According to AM05, CuInSn [No. 216] has a D(E) averaged from about 0.4 eV below to about 0.4 eV above EF of 0.350 states/eV per atom. At the PET-OMat-S (machine-learned potential) level, the (0 1 0) facet of Pd4Au3Sn2 [No. 12] (thickness t = 8.3 Å) shows a γ_surf of 0.94 J/m2. At the hybrid DFT (HSE06) level, a S substitutional on O (SO) (next to 2 Ir) in Ca2Ir2O7 [No. 141] (sublattice concentration 1/28) shows a D(E) averaged from about 0.4 eV below to about 0.4 eV above EF of 0.292 states/eV per atom. At the vdW-DF-cx level, ordered NbWS3.5Se0.5 [No. 1] shows a D(E) averaged from about 0.4 eV below to about 0.4 eV above EF of 0.491 states/eV per atom.